Relaxed structures from a DFT study of Ti on W's site in free-standing monolayer WSSe (Janus 2H)

They can include metastable forms and reference structures, such as a clean host or a free molecule. Learned potentials proposed many of the starting structures, and made any amorphous part.

A slab (S36Se36TiW35, net moment 2 μB), relaxed in HSE06:
108
Lattice="19.3317 0 0 -9.6658 16.7417 0 0 0 19" pbc="T T F"
Se 3.207 1.853 7.923
Se 6.441 1.861 7.886
Se 9.666 1.862 7.88
Se 12.89 1.861 7.886
Se 16.125 1.853 7.923
Se 4.832 4.646 7.889
Se 8.054 4.65 7.883
Se 11.277 4.65 7.883
Se 14.5 4.646 7.889
Se -1.613 4.673 7.881
Se 1.614 4.674 7.88
Se -3.226 7.446 7.879
Se 0 7.449 7.88
Se 3.226 7.446 7.879
Se 6.446 7.439 7.88
Se 9.666 7.439 7.88
Se 12.886 7.439 7.88
Se -4.833 10.229 7.875
Se -1.611 10.232 7.873
Se 1.612 10.232 7.873
Se 4.833 10.229 7.875
Se 8.056 10.229 7.884
Se 11.276 10.229 7.885
Se -6.445 13.017 7.891
Se -3.219 13.016 7.877
Se 0 13.02 7.872
Se 3.22 13.016 7.876
Se 6.445 13.017 7.891
Se 9.666 13.019 7.892
Se -8.042 15.809 7.922
Se -4.812 15.802 7.879
Se -1.607 15.811 7.878
Se 1.607 15.811 7.878
Se 4.813 15.802 7.879
Se 8.043 15.809 7.922
Se 0.001 1.877 7.95
W 6.455 -0.001 9.578
W 9.666 0 9.572
W 12.877 -0.001 9.577
W 4.837 2.789 9.589
W 8.057 2.788 9.577
W 11.275 2.789 9.576
W 14.495 2.789 9.588
W -1.618 2.864 9.608
W 1.618 2.865 9.608
W -3.225 5.593 9.58
W 0 5.596 9.58
W 3.225 5.593 9.58
W 6.444 5.582 9.577
W 9.666 5.58 9.575
W 12.888 5.582 9.577
W -4.834 8.373 9.573
W -1.613 8.379 9.571
W 1.613 8.379 9.571
W 4.835 8.373 9.573
W 8.056 8.367 9.575
W 11.276 8.367 9.575
W -6.434 11.151 9.576
W -3.22 11.157 9.57
W 0 11.161 9.567
W 3.22 11.157 9.57
W 6.435 11.151 9.576
W 9.666 11.157 9.581
W -4.82 13.945 9.578
W -1.606 13.946 9.569
W 1.607 13.946 9.569
W 4.82 13.945 9.577
W 8.058 13.925 9.594
W 11.274 13.924 9.595
W -6.39 16.702 9.601
W 6.392 16.703 9.6
Ti 9.666 16.699 9.64
S 0 1.899 11.104
S 3.219 1.856 11.106
S 6.453 1.858 11.109
S 9.666 1.858 11.102
S 12.879 1.858 11.108
S 16.113 1.857 11.107
S -1.617 4.703 11.128
S 1.617 4.703 11.128
S 4.837 4.656 11.107
S 8.056 4.651 11.102
S 11.276 4.651 11.102
S 14.495 4.656 11.107
S 6.444 7.442 11.102
S 9.666 7.438 11.102
S 12.888 7.442 11.102
S -3.224 7.455 11.102
S 0 7.46 11.1
S 3.225 7.455 11.102
S -4.826 10.227 11.102
S -1.609 10.235 11.097
S 1.609 10.235 11.097
S 4.826 10.227 11.102
S 8.05 10.224 11.102
S 11.282 10.224 11.102
S -6.428 13.003 11.107
S -3.21 13.012 11.1
S 0 13.017 11.097
S 3.211 13.012 11.1
S 6.429 13.003 11.107
S 9.666 13.002 11.123
S -8.006 15.79 11.114
S -4.789 15.79 11.121
S -1.601 15.805 11.099
S 1.602 15.805 11.099
S 4.79 15.79 11.119
S 8.006 15.79 11.114

A slab (S36Se36TiW35), relaxed in HSE06:
108
Lattice="19.3317 0 0 -9.6658 16.7417 0 0 0 19" pbc="T T F"
Se 3.207 1.851 7.926
Se 6.441 1.862 7.889
Se 9.666 1.862 7.881
Se 12.891 1.862 7.889
Se 16.125 1.852 7.926
Se 4.832 4.646 7.891
Se 8.055 4.65 7.884
Se 11.277 4.65 7.884
Se 14.5 4.646 7.891
Se -1.614 4.673 7.887
Se 1.614 4.674 7.887
Se -3.226 7.446 7.88
Se 0 7.45 7.881
Se 3.226 7.446 7.88
Se 6.446 7.439 7.882
Se 9.666 7.439 7.882
Se 12.886 7.438 7.882
Se -4.833 10.228 7.876
Se -1.611 10.232 7.873
Se 1.611 10.232 7.873
Se 4.833 10.228 7.876
Se 8.056 10.229 7.887
Se 11.276 10.229 7.887
Se -6.443 13.014 7.893
Se -3.219 13.016 7.877
Se 0 13.02 7.872
Se 3.219 13.016 7.877
Se 6.443 13.014 7.893
Se 9.666 13.021 7.898
Se -8.041 15.806 7.933
Se -4.812 15.801 7.884
Se -1.606 15.811 7.878
Se 1.607 15.811 7.878
Se 4.813 15.801 7.884
Se 8.041 15.806 7.933
Se 0 1.877 7.959
W 6.458 -0.002 9.579
W 9.666 0 9.573
W 12.874 -0.002 9.579
W 4.835 2.789 9.591
W 8.057 2.789 9.578
W 11.275 2.789 9.578
W 14.497 2.789 9.592
W -1.617 2.86 9.614
W 1.617 2.86 9.613
W -3.227 5.595 9.582
W 0 5.6 9.584
W 3.227 5.595 9.582
W 6.444 5.581 9.579
W 9.666 5.58 9.577
W 12.888 5.581 9.579
W -4.834 8.373 9.574
W -1.613 8.379 9.572
W 1.613 8.379 9.572
W 4.834 8.373 9.574
W 8.056 8.367 9.577
W 11.276 8.366 9.577
W -6.434 11.149 9.579
W 6.434 11.149 9.579
W -3.219 11.156 9.57
W 0 11.161 9.567
W 3.219 11.156 9.571
W 9.666 11.157 9.585
W -4.819 13.942 9.58
W -1.606 13.947 9.57
W 1.606 13.947 9.57
W 4.819 13.942 9.58
W 8.051 13.921 9.599
W 11.281 13.921 9.599
W -6.387 16.708 9.607
W 6.388 16.708 9.607
Ti 9.666 16.698 9.652
S 0 1.906 11.103
S 3.222 1.856 11.113
S 6.453 1.858 11.109
S 9.666 1.858 11.103
S 12.878 1.858 11.11
S 16.11 1.856 11.114
S -1.618 4.706 11.128
S 1.618 4.706 11.128
S 4.837 4.657 11.11
S 8.056 4.65 11.103
S 11.275 4.65 11.103
S 14.495 4.657 11.11
S 6.444 7.441 11.103
S 9.666 7.438 11.104
S 12.888 7.441 11.103
S -3.224 7.456 11.104
S 0 7.463 11.103
S 3.224 7.456 11.104
S -4.824 10.226 11.104
S -1.608 10.235 11.098
S 1.608 10.235 11.098
S 4.825 10.226 11.104
S 8.05 10.223 11.105
S 11.282 10.223 11.104
S -6.423 12.998 11.111
S -3.208 13.011 11.101
S 0 13.017 11.097
S 3.209 13.011 11.101
S 6.424 12.998 11.111
S 9.666 13.002 11.126
S -8.002 15.785 11.113
S -4.785 15.788 11.121
S -1.6 15.805 11.101
S 1.6 15.805 11.101
S 4.785 15.789 11.121
S 8.002 15.785 11.113

A slab (S36Se36TiW35, charge +2, net moment 2 μB), relaxed in HSE06:
108
Lattice="19.3317 0 0 -9.6658 16.7417 0 0 0 19" pbc="T T F"
Se 16.134 1.846 7.945
Se 3.212 1.853 7.93
Se 6.444 1.865 7.887
Se 9.664 1.864 7.873
Se 12.892 1.865 7.892
Se 4.835 4.648 7.888
Se 11.277 4.65 7.882
Se 14.496 4.644 7.891
Se -1.615 4.682 7.882
Se 1.62 4.671 7.888
Se 8.056 4.652 7.879
Se -3.228 7.445 7.877
Se 0.002 7.449 7.877
Se 3.229 7.445 7.875
Se 6.448 7.438 7.876
Se 9.665 7.439 7.879
Se 12.883 7.439 7.873
Se -4.834 10.225 7.872
Se -1.61 10.232 7.861
Se 1.612 10.23 7.864
Se 4.833 10.223 7.875
Se 8.058 10.23 7.889
Se 11.272 10.228 7.887
Se -6.429 13.007 7.882
Se -3.217 13.018 7.873
Se -0.001 13.02 7.862
Se 3.216 13.015 7.877
Se 6.43 13.003 7.889
Se 9.667 13.033 7.93
Se -4.812 15.806 7.882
Se -1.606 15.815 7.872
Se 1.604 15.814 7.877
Se 4.803 15.798 7.883
Se -0.001 1.878 7.978
Se -8.038 15.802 7.958
Se 8.039 15.803 7.979
W 6.457 -0.001 9.578
W 9.664 0.005 9.57
W 12.874 0.004 9.582
W 4.84 2.793 9.594
W 8.061 2.791 9.576
W 11.269 2.786 9.577
W 14.504 2.787 9.6
W -1.615 2.893 9.628
W 1.619 2.861 9.622
W 0.004 5.595 9.583
W 3.231 5.596 9.582
W 6.446 5.583 9.577
W 9.666 5.58 9.575
W 12.887 5.589 9.577
W 16.099 5.59 9.581
W -1.612 8.385 9.567
W 1.615 8.38 9.567
W 4.837 8.368 9.572
W 8.053 8.367 9.577
W 11.279 8.364 9.576
W 14.493 8.37 9.57
W -6.437 11.15 9.578
W 6.435 11.144 9.583
W -3.216 11.153 9.564
W 0 11.161 9.559
W 3.216 11.153 9.568
W 9.667 11.154 9.595
W -7.999 13.9 9.619
W -4.82 13.944 9.579
W -1.602 13.95 9.564
W 1.598 13.945 9.567
W 4.821 13.941 9.584
W 7.998 13.909 9.624
W -6.371 16.718 9.618
W 6.354 16.693 9.629
Ti -9.628 16.721 9.695
S -0.007 1.926 11.121
S 3.234 1.862 11.125
S 6.46 1.861 11.11
S 9.663 1.858 11.107
S 12.872 1.864 11.114
S 16.116 1.856 11.123
S -1.619 4.728 11.138
S 1.625 4.711 11.133
S 4.842 4.662 11.113
S 8.058 4.652 11.104
S 11.275 4.651 11.102
S 14.488 4.662 11.114
S 6.445 7.439 11.106
S 9.665 7.436 11.104
S 12.888 7.444 11.107
S -3.224 7.458 11.099
S 0 7.466 11.099
S 3.225 7.458 11.103
S -4.822 10.223 11.099
S -1.607 10.237 11.095
S 1.606 10.234 11.096
S 4.819 10.219 11.104
S 8.049 10.217 11.114
S 11.285 10.216 11.11
S -6.395 12.984 11.129
S -3.203 13.01 11.095
S -0.004 13.014 11.095
S 3.2 13.008 11.1
S 6.398 12.978 11.133
S 9.671 13.009 11.126
S -7.987 15.773 11.133
S -4.776 15.788 11.129
S -1.598 15.806 11.1
S 1.594 15.804 11.099
S 4.762 15.78 11.139
S 7.995 15.784 11.122

A slab (S36Se36TiW35, charge -1, net moment 1 μB), relaxed in r2SCAN+rVV10:
108
Lattice="19.4011 0 0 -9.7005 16.8018 0 0 0 19" pbc="T T F"
Se 0 1.881 7.925
Se 3.225 1.86 7.904
Se 6.464 1.866 7.888
Se 9.701 1.867 7.884
Se 12.938 1.866 7.89
Se 16.18 1.859 7.91
Se -1.619 4.681 7.889
Se 1.619 4.678 7.89
Se 4.849 4.664 7.889
Se 8.083 4.666 7.886
Se 11.318 4.666 7.886
Se 14.552 4.663 7.89
Se -3.234 7.47 7.881
Se 0.001 7.473 7.881
Se 3.235 7.47 7.881
Se 6.468 7.466 7.885
Se 9.7 7.467 7.886
Se 12.933 7.466 7.884
Se -4.848 10.264 7.88
Se -1.615 10.267 7.877
Se 1.616 10.267 7.878
Se 4.848 10.264 7.881
Se 8.085 10.27 7.889
Se 11.316 10.269 7.889
Se -6.457 13.059 7.887
Se -3.228 13.064 7.88
Se 0.001 13.066 7.877
Se 3.229 13.064 7.881
Se 6.458 13.059 7.891
Se 9.701 13.077 7.905
Se -8.07 15.859 7.919
Se -4.839 15.863 7.888
Se -1.613 15.867 7.88
Se 1.613 15.866 7.881
Se 4.837 15.862 7.89
Se 8.071 15.86 7.925
W -1.622 2.84 9.603
W 1.625 2.833 9.601
W 4.849 2.799 9.59
W 8.085 2.799 9.583
W 11.317 2.799 9.584
W 14.553 2.798 9.592
W -3.237 5.614 9.585
W 0.001 5.618 9.585
W 3.236 5.614 9.585
W 6.467 5.6 9.583
W 9.7 5.6 9.583
W 12.934 5.601 9.583
W -4.848 8.402 9.58
W -1.616 8.406 9.578
W 1.617 8.406 9.578
W 4.848 8.401 9.581
W 8.083 8.4 9.583
W 11.318 8.399 9.583
W -6.456 11.192 9.583
W -3.228 11.197 9.577
W 0 11.2 9.576
W 3.228 11.197 9.579
W 6.456 11.191 9.585
W 9.701 11.202 9.59
W -8.057 13.975 9.599
W -4.835 13.992 9.583
W -1.611 13.997 9.577
W 1.612 13.997 9.578
W 4.835 13.991 9.586
W 8.059 13.977 9.601
Ti -9.695 16.799 9.631
W -6.431 16.791 9.599
W -3.22 16.796 9.583
W 0 16.798 9.58
W 3.22 16.797 9.585
W 6.43 16.786 9.603
S 0 1.914 11.107
S 3.237 1.865 11.121
S 6.472 1.863 11.113
S 9.7 1.864 11.111
S 12.929 1.864 11.115
S 16.169 1.866 11.121
S -1.622 4.704 11.123
S 1.622 4.7 11.121
S 4.851 4.671 11.114
S 8.084 4.666 11.112
S 11.317 4.667 11.112
S 14.55 4.672 11.115
S -3.233 7.478 11.112
S 0.001 7.483 11.112
S 3.233 7.477 11.113
S 6.465 7.468 11.111
S 9.701 7.466 11.112
S 12.936 7.468 11.111
S -4.84 10.263 11.112
S -1.613 10.269 11.108
S 1.613 10.269 11.109
S 4.841 10.262 11.113
S 8.08 10.264 11.114
S 11.322 10.264 11.113
S -6.439 13.046 11.12
S 6.441 13.046 11.122
S -3.22 13.059 11.111
S 0 13.063 11.108
S 3.219 13.058 11.113
S 9.703 13.065 11.121
S -8.042 15.843 11.107
S 8.042 15.843 11.108
S -4.818 15.854 11.119
S -1.609 15.861 11.111
S 1.607 15.861 11.112
S 4.815 15.853 11.123

A slab (S36Se36TiW35, charge -1, net moment 1 μB), relaxed in HSE06:
108
Lattice="19.3317 0 0 -9.6658 16.7417 0 0 0 19" pbc="T T F"
Se 16.13 1.848 7.923
Se 0.001 1.874 7.927
Se 3.221 1.859 7.893
Se 6.444 1.861 7.886
Se 9.667 1.861 7.884
Se 12.895 1.859 7.891
Se 11.279 4.649 7.887
Se 14.503 4.645 7.891
Se -1.61 4.673 7.885
Se 1.615 4.657 7.891
Se 4.833 4.651 7.888
Se 8.056 4.651 7.885
Se -3.223 7.446 7.883
Se 0.003 7.447 7.883
Se 3.223 7.444 7.882
Se 6.444 7.44 7.885
Se 9.666 7.44 7.885
Se 12.888 7.439 7.884
Se -4.832 10.231 7.879
Se -1.611 10.233 7.878
Se 1.61 10.232 7.88
Se 4.831 10.229 7.882
Se 8.054 10.231 7.888
Se 11.276 10.23 7.886
Se -6.443 13.019 7.886
Se -3.222 13.021 7.88
Se -0.001 13.02 7.878
Se 3.218 13.016 7.883
Se 6.44 13.014 7.891
Se 9.666 13.023 7.893
Se -8.05 15.809 7.896
Se -4.83 15.812 7.886
Se -1.611 15.811 7.879
Se 1.606 15.81 7.883
Se 4.814 15.799 7.884
Se 8.044 15.804 7.927
W 3.246 0.006 9.586
W 1.629 2.812 9.592
W 4.835 2.791 9.582
W 8.057 2.79 9.577
W 11.278 2.788 9.579
W 14.501 2.789 9.59
W -1.602 2.852 9.602
W -3.224 5.593 9.581
W 0.001 5.598 9.582
W 3.224 5.594 9.581
W 6.446 5.581 9.578
W 9.667 5.58 9.578
W 12.891 5.581 9.579
W -4.833 8.374 9.576
W -1.61 8.378 9.575
W 1.613 8.377 9.576
W 4.831 8.372 9.577
W 8.055 8.369 9.578
W 11.278 8.368 9.577
W -6.436 11.156 9.576
W -3.219 11.16 9.573
W -0.001 11.162 9.573
W 3.218 11.157 9.576
W 6.433 11.152 9.58
W 9.666 11.159 9.581
W -4.826 13.948 9.577
W -1.609 13.95 9.573
W 1.605 13.946 9.575
W 4.819 13.941 9.582
W 8.046 13.925 9.592
W 11.283 13.927 9.586
Ti -9.621 16.715 9.618
W -3.214 16.737 9.576
W -0.003 16.74 9.575
W 3.21 16.737 9.581
W 6.395 16.703 9.602
S -0.001 1.897 11.098
S 3.232 1.861 11.113
S 6.449 1.858 11.102
S 9.665 1.858 11.103
S 12.884 1.857 11.109
S 16.121 1.853 11.105
S 11.278 4.65 11.104
S -1.612 4.697 11.122
S 1.618 4.674 11.113
S 4.835 4.655 11.104
S 8.056 4.65 11.104
S 14.499 4.655 11.109
S 3.222 7.45 11.106
S 6.443 7.441 11.103
S 9.667 7.44 11.103
S 12.89 7.442 11.103
S -3.222 7.454 11.103
S 0.002 7.457 11.105
S -4.827 10.231 11.103
S -1.61 10.235 11.101
S 1.607 10.233 11.102
S 4.825 10.227 11.106
S 8.052 10.227 11.104
S 11.281 10.228 11.102
S -6.43 13.009 11.106
S -3.216 13.018 11.101
S -0.003 13.019 11.101
S 3.209 13.012 11.105
S 6.427 13.003 11.113
S 9.67 13.012 11.113
S -8.019 15.791 11.112
S -4.815 15.805 11.107
S -1.608 15.807 11.103
S 1.6 15.805 11.103
S 4.792 15.789 11.121
S 8.021 15.794 11.098

A slab (S36Se36TiW35, charge -2), relaxed in r2SCAN+rVV10:
108
Lattice="19.4011 0 0 -9.7005 16.8018 0 0 0 19" pbc="T T F"
Se 0.001 1.868 7.894
Se 3.228 1.863 7.892
Se 6.465 1.864 7.887
Se 9.701 1.866 7.886
Se 12.937 1.865 7.889
Se 16.175 1.863 7.895
Se -1.615 4.669 7.884
Se 1.615 4.669 7.884
Se 4.848 4.664 7.886
Se 8.083 4.666 7.887
Se 11.319 4.666 7.887
Se 14.554 4.665 7.888
Se -3.232 7.468 7.882
Se 0 7.468 7.882
Se 3.233 7.468 7.882
Se 6.466 7.467 7.885
Se 9.7 7.468 7.886
Se 12.934 7.467 7.885
Se -4.848 10.268 7.881
Se -1.615 10.268 7.88
Se 1.617 10.268 7.88
Se 4.849 10.268 7.882
Se 8.083 10.271 7.887
Se 11.317 10.271 7.887
Se -6.464 13.068 7.884
Se -3.232 13.067 7.883
Se 0.001 13.067 7.881
Se 3.233 13.067 7.884
Se 6.464 13.068 7.886
Se 9.701 13.076 7.892
Se -8.082 15.868 7.894
Se -4.848 15.866 7.883
Se -1.615 15.866 7.882
Se 1.617 15.866 7.884
Se 4.849 15.866 7.886
Se 8.083 15.867 7.896
Ti 0.001 0 9.596
W -1.622 2.82 9.588
W 1.625 2.82 9.587
W 4.85 2.799 9.584
W 8.084 2.798 9.582
W 11.317 2.798 9.583
W 14.553 2.799 9.585
W -3.23 5.609 9.582
W 0 5.609 9.583
W 3.23 5.608 9.581
W 6.465 5.601 9.582
W 9.7 5.601 9.582
W 12.936 5.601 9.582
W -4.847 8.403 9.579
W -1.616 8.405 9.578
W 1.616 8.404 9.578
W 4.846 8.403 9.58
W 8.082 8.402 9.582
W 11.319 8.402 9.582
W -6.458 11.2 9.581
W -3.229 11.199 9.578
W 0 11.201 9.577
W 3.229 11.199 9.579
W 6.457 11.199 9.583
W 9.7 11.203 9.584
W -8.07 13.986 9.586
W -4.842 13.997 9.582
W -1.613 13.998 9.579
W 1.614 13.998 9.58
W 4.843 13.997 9.584
W 8.071 13.985 9.588
W -6.445 16.797 9.587
W -3.227 16.794 9.582
W 0 16.798 9.581
W 3.228 16.794 9.584
W 6.446 16.797 9.589
S 0.001 1.887 11.111
S 3.234 1.866 11.11
S 6.468 1.863 11.11
S 9.701 1.863 11.111
S 12.934 1.863 11.111
S 16.17 1.866 11.111
S -1.617 4.682 11.118
S 1.618 4.681 11.117
S 4.848 4.669 11.11
S 8.083 4.666 11.11
S 11.318 4.667 11.111
S 14.554 4.67 11.111
S -3.231 7.474 11.11
S 0 7.475 11.11
S 3.231 7.472 11.11
S 6.464 7.469 11.109
S 9.701 7.469 11.111
S 12.937 7.47 11.109
S -4.844 10.267 11.11
S -1.614 10.269 11.109
S 1.614 10.268 11.109
S 4.843 10.266 11.112
S 8.08 10.269 11.11
S 11.321 10.269 11.109
S -6.454 13.06 11.117
S -3.226 13.063 11.11
S 0 13.064 11.11
S 3.226 13.063 11.112
S 6.455 13.059 11.118
S 9.701 13.069 11.111
S -8.065 15.858 11.11
S -4.836 15.861 11.118
S -1.613 15.862 11.111
S 1.612 15.862 11.112
S 4.837 15.861 11.12
S 8.068 15.858 11.111

A slab (S36Se36TiW35, charge -2), relaxed in HSE06:
108
Lattice="19.3317 0 0 -9.6658 16.7417 0 0 0 19" pbc="T T F"
Se 0.001 1.86 7.897
Se 3.218 1.857 7.896
Se 6.442 1.858 7.891
Se 9.666 1.859 7.89
Se 12.89 1.858 7.89
Se 16.115 1.857 7.894
Se 4.83 4.649 7.891
Se 8.054 4.65 7.891
Se 14.501 4.65 7.89
Se -1.61 4.652 7.888
Se 1.609 4.651 7.888
Se 11.278 4.65 7.89
Se -3.221 7.443 7.887
Se 0 7.441 7.889
Se 3.22 7.442 7.888
Se 6.442 7.441 7.89
Se 9.665 7.442 7.89
Se 12.888 7.442 7.889
Se -4.831 10.232 7.888
Se -1.61 10.231 7.887
Se 1.61 10.231 7.887
Se 4.831 10.231 7.888
Se 8.053 10.234 7.891
Se 11.277 10.235 7.891
Se -6.441 13.022 7.888
Se -3.22 13.021 7.889
Se 0 13.02 7.887
Se 3.221 13.02 7.889
Se 6.441 13.022 7.889
Se 9.666 13.028 7.895
Se -8.053 15.812 7.897
Se -4.831 15.81 7.888
Se -1.61 15.809 7.888
Se 1.61 15.809 7.888
Se 4.832 15.809 7.888
Se 8.056 15.811 7.897
Ti 0.002 0 9.592
W -1.619 2.809 9.584
W 1.621 2.809 9.585
W 4.834 2.79 9.583
W 8.056 2.789 9.581
W 11.277 2.789 9.581
W 14.499 2.79 9.582
W -3.219 5.589 9.581
W 0 5.588 9.582
W 3.218 5.588 9.581
W 6.442 5.582 9.581
W 9.666 5.581 9.581
W 12.889 5.582 9.581
W -4.83 8.373 9.58
W -1.61 8.375 9.58
W 1.61 8.374 9.58
W 4.829 8.372 9.581
W 8.053 8.372 9.581
W 11.278 8.372 9.581
W -6.435 11.16 9.581
W -3.218 11.159 9.58
W 0 11.161 9.58
W 3.218 11.159 9.581
W 6.434 11.16 9.582
W 9.665 11.162 9.582
W -8.042 13.934 9.585
W -4.826 13.947 9.583
W -1.607 13.948 9.581
W 1.608 13.948 9.58
W 4.826 13.948 9.582
W 8.043 13.934 9.585
W -6.421 16.74 9.586
W -3.215 16.735 9.582
W 0 16.738 9.581
W 3.217 16.735 9.581
W 6.423 16.74 9.584
S 0.001 1.876 11.102
S 3.223 1.86 11.105
S 6.446 1.857 11.106
S 9.666 1.858 11.106
S 12.888 1.857 11.105
S 16.11 1.86 11.104
S -1.612 4.663 11.112
S 1.611 4.662 11.113
S 4.83 4.652 11.105
S 8.054 4.65 11.105
S 11.278 4.65 11.105
S 14.501 4.653 11.105
S -3.22 7.446 11.107
S 0 7.447 11.108
S 3.219 7.445 11.107
S 6.441 7.442 11.106
S 9.666 7.442 11.105
S 12.89 7.442 11.105
S -4.828 10.23 11.107
S -1.609 10.232 11.107
S 1.609 10.232 11.107
S 4.827 10.23 11.108
S 8.051 10.232 11.105
S 11.28 10.232 11.105
S -6.433 13.014 11.113
S -3.216 13.018 11.108
S 0.001 13.018 11.107
S 3.216 13.018 11.108
S 6.433 13.014 11.112
S 9.666 13.022 11.105
S -8.04 15.804 11.103
S -4.821 15.806 11.113
S -1.607 15.807 11.108
S 1.608 15.807 11.107
S 4.822 15.806 11.112
S 8.042 15.804 11.102

A slab (S36Se36TiW35, charge +2), relaxed in HSE06:
108
Lattice="19.3317 0 0 -9.6658 16.7417 0 0 0 19" pbc="T T F"
Se 3.202 1.841 7.94
Se 6.439 1.866 7.891
Se 9.668 1.867 7.873
Se 12.885 1.863 7.884
Se 16.108 1.862 7.906
Se 4.836 4.645 7.886
Se -1.62 4.655 7.9
Se 1.614 4.684 7.879
Se 8.055 4.65 7.879
Se 11.273 4.653 7.874
Se 14.495 4.652 7.884
Se -3.227 7.445 7.866
Se -0.003 7.45 7.868
Se 3.226 7.444 7.872
Se 6.446 7.44 7.87
Se 9.667 7.442 7.879
Se 12.884 7.437 7.873
Se -4.831 10.222 7.875
Se -1.61 10.23 7.861
Se 1.609 10.233 7.858
Se 4.832 10.227 7.872
Se 8.061 10.232 7.886
Se 11.27 10.234 7.892
Se -6.417 12.999 7.881
Se -3.213 13.017 7.877
Se 0.002 13.023 7.861
Se 3.213 13.021 7.868
Se 6.417 13.003 7.88
Se 9.672 13.048 7.94
Se -4.799 15.8 7.881
Se -1.601 15.815 7.874
Se 1.606 15.815 7.866
Se 4.826 15.818 7.901
Se 0.008 1.876 7.958
Se -8.034 15.799 7.999
Se 8.045 15.798 7.959
W 6.462 0.002 9.581
W 9.67 0.005 9.568
W 16.088 0.017 9.614
W 4.825 2.792 9.597
W 8.061 2.788 9.575
W 11.274 2.798 9.573
W 14.492 2.795 9.587
W 17.696 2.802 9.614
W 1.61 2.885 9.618
W -3.232 5.605 9.577
W 0 5.605 9.578
W 3.234 5.589 9.576
W 6.446 5.588 9.574
W 9.665 5.582 9.572
W 12.881 5.58 9.573
W -1.615 8.376 9.563
W 1.61 8.383 9.562
W 4.835 8.37 9.567
W 8.05 8.367 9.574
W 11.282 8.368 9.576
W 14.497 8.366 9.569
W -6.436 11.146 9.582
W 6.443 11.147 9.577
W -3.211 11.152 9.566
W -0.001 11.162 9.557
W 3.211 11.157 9.562
W 9.661 11.167 9.597
W -7.964 13.89 9.631
W -4.82 13.945 9.583
W -1.597 13.948 9.566
W 4.812 13.94 9.578
W 7.973 13.905 9.619
W 1.605 13.954 9.563
W -6.345 16.694 9.631
W 3.196 16.739 9.577
Ti 19.268 0.036 9.699
S 0.015 1.943 11.123
S 3.217 1.855 11.12
S 6.457 1.866 11.11
S 9.671 1.863 11.102
S 12.872 1.859 11.105
S 16.08 1.879 11.141
S -1.626 4.691 11.109
S 1.617 4.727 11.127
S 4.843 4.665 11.112
S 8.057 4.651 11.101
S 11.271 4.655 11.103
S 14.492 4.666 11.105
S 6.44 7.443 11.104
S 9.667 7.439 11.101
S 12.889 7.437 11.103
S -3.224 7.458 11.103
S -0.001 7.468 11.097
S 3.222 7.456 11.094
S -4.815 10.218 11.1
S -1.604 10.23 11.092
S 1.604 10.236 11.092
S 4.82 10.224 11.095
S 8.047 10.215 11.113
S 11.279 10.218 11.111
S -6.379 12.969 11.142
S -3.198 13.009 11.097
S 0.005 13.017 11.092
S 3.198 13.01 11.098
S 6.381 12.979 11.127
S 9.669 13.029 11.121
S -8.005 15.783 11.103
S -4.754 15.782 11.141
S -1.59 15.805 11.1
S 1.596 15.806 11.103
S 4.791 15.806 11.109
S 7.989 15.757 11.124

A slab (S36Se36TiW35, charge +2, net moment 2 μB), relaxed in rev-vdW-DF2:
108
Lattice="19.4273 0 0 -9.7137 16.8245 0 0 0 19" pbc="T T F"
Se -1.618 10.281 7.847
Se 1.62 10.281 7.847
Se 0.001 13.085 7.847
Se 3.224 1.861 7.913
Se 6.473 1.872 7.873
Se 9.715 1.873 7.858
Se 12.956 1.872 7.874
Se 16.206 1.86 7.914
Se -1.623 4.692 7.878
Se 1.625 4.691 7.878
Se 4.859 4.669 7.874
Se 8.096 4.673 7.863
Se 11.333 4.673 7.863
Se 14.57 4.668 7.874
Se -3.241 7.481 7.856
Se 0.001 7.484 7.857
Se 3.244 7.481 7.857
Se 6.48 7.475 7.858
Se 9.715 7.477 7.863
Se 12.949 7.475 7.858
Se -4.855 10.275 7.857
Se 4.857 10.276 7.857
Se 8.101 10.282 7.875
Se 11.329 10.282 7.874
Se -6.462 13.072 7.879
Se -3.231 13.081 7.857
Se 3.233 13.082 7.857
Se 6.464 13.072 7.879
Se 9.714 13.102 7.913
Se -4.838 15.884 7.878
Se -1.613 15.891 7.856
Se 1.615 15.891 7.857
Se 4.839 15.884 7.878
Se 0.001 1.881 7.958
Se -8.084 15.884 7.958
Se 8.085 15.883 7.958
W 6.497 0.001 9.586
W 9.715 0.001 9.575
W 12.932 0.001 9.586
W 4.855 2.801 9.601
W 8.101 2.804 9.581
W 11.328 2.804 9.581
W 14.575 2.802 9.602
W -1.628 2.864 9.63
W 1.63 2.864 9.63
W -3.249 5.625 9.586
W 0.001 5.63 9.588
W 3.251 5.625 9.586
W 6.48 5.612 9.581
W 9.715 5.607 9.58
W 12.949 5.612 9.581
W -4.857 8.411 9.575
W -1.619 8.421 9.571
W 1.621 8.421 9.571
W 4.86 8.411 9.575
W 8.093 8.407 9.582
W 11.336 8.407 9.582
W -6.466 11.197 9.587
W -3.229 11.21 9.571
W 0.001 11.216 9.564
W 3.231 11.21 9.571
W 6.468 11.197 9.587
W 9.715 11.22 9.603
W -8.047 13.981 9.631
W -4.836 14.008 9.589
W -1.609 14.016 9.571
W 1.612 14.016 9.571
W 4.838 14.009 9.589
W 8.049 13.981 9.631
W -6.418 16.803 9.63
W 6.419 16.802 9.631
Ti 0 0 9.709
S 0.001 1.939 11.136
S 6.492 1.87 11.131
S 9.714 1.868 11.125
S 12.937 1.87 11.132
S -1.63 4.737 11.145
S 1.631 4.736 11.145
S 4.867 4.686 11.131
S 8.099 4.674 11.124
S 11.33 4.674 11.124
S 14.562 4.685 11.131
S -3.238 7.496 11.123
S 0.001 7.505 11.122
S 3.24 7.496 11.123
S 6.476 7.478 11.126
S 9.715 7.473 11.125
S 12.954 7.477 11.126
S -4.84 10.271 11.123
S -1.612 10.284 11.115
S 1.614 10.285 11.115
S 4.842 10.271 11.123
S 8.089 10.267 11.132
S 11.34 10.267 11.132
S -6.426 13.044 11.145
S 6.428 13.044 11.146
S -3.213 13.071 11.122
S 0.001 13.079 11.115
S 3.215 13.071 11.123
S -8.032 15.854 11.135
S -4.795 15.867 11.145
S -1.601 15.881 11.122
S 1.603 15.881 11.123
S 4.797 15.867 11.145
S 8.034 15.854 11.137
S 3.249 1.874 11.152
S 16.181 1.874 11.153
S 9.715 13.075 11.153
